First-principles data

HSE06 on r2SCAN geometries run on BN (space group F-43m), recoiling N atom, bonded to 4 B, 184-atom cell at 0 K, kicked along [1 0.08 0.09], 55° from pointing at a bonded neighbour, on a line that passes 0.5 Å from the N atom 3.6 Å ahead, one trajectory after a recoil of 29.7 eV (remark: not checked against measurements) finished: E_stored (relaxed defect configuration) = 15.38 eV